At the r2SCAN+rVV10 with HSE06 band edges level, iridium(111)/hafnium oxide (210) (polar orthorhombic hafnia type) shows a Schottky barrier Φn of 3.45 eV.